First-principles data

1. a single Cu adatom on Co(0001) with Sb in a quarter of its top layer: RPBE (remark: the added element's arrangement is assumed) distance to the nearest Co atom (at the easiest hop's saddle) 2.35 Å, height above the clean surface's outermost atom (at the easiest hop's saddle) 1.29 Å, Bader charge (at the easiest hop's saddle) 0.09 e, magnitude of its Hirshfeld spin moment (at the easiest hop's saddle) 0.06 μB